Simulation summary

compound, space group, functional, second-order elastic constant C11 [GPa], second-order elastic constant C12 [GPa], second-order elastic constant C13 [GPa], second-order elastic constant C22 [GPa], second-order elastic constant C23 [GPa], second-order elastic constant C33 [GPa]
Ag4LaCa, Imm2, DFT (r2SCAN), 93.8, 39.3, 69.8, 74.3, 39.6, 91.3